## As2La3S [Immm, no. 71]
DFT (PBEsol) results
ΔH_f: -1.80 eV/atom

## auricupride (AuCu3), In at the Cu position, 16.7% In-doped
r2SCAN meta-GGA results
N(E) within ~0.4 eV of E_F: 0.277 states/eV per atom

## Au4MgTi(010) surface [Cmmm, no. 65], 12.9 Å thick film
r2SCAN meta-GGA results
avg. NN distance r_NN: 2.783 Å
separation of the closest pair of atoms: 2.759 Å

## La2Ir4AsP3 [P-4m2], Pb substituting for As, 1 in 4
PET-OMAD-S (machine-learned potential) results
ΔE_sub: 2.53 eV